Within DFT (PBE), MoFePt₂ [P4/mmm, no. 123] (remark: doubtful: it includes the strain energy of another functional's geometry) is found to have a formation energy of -0.27 eV per atom. barium sulfide (BaS) [I4/mmm, no. 139] (+1% biaxial strain in the (001) plane) was studied in hybrid DFT (HSE06), where its calculated widest gap near the Fermi level equals 3.003 eV and its calculated gap between filled and empty levels equals 3.003 eV. In the lab, unstrained BaS (rock salt, Fm-3m) shows a band gap of 3.8 eV. Within DFT-LDA, a S atom occupying a N lattice site (S_N) in TiMoN₂ [P6̄m2, no. 187] (1 out of 18) is found to have a density of states within about 0.4 eV of the Fermi level of 0.544 states/eV per atom. a (112̄0)-oriented ordered Mg₀.₅Zn₀.₅Te surface [R3m, no. 160] (6.6 Å thick film) was studied in HSE06@PBE, where its electron affinity equals 3.27 eV.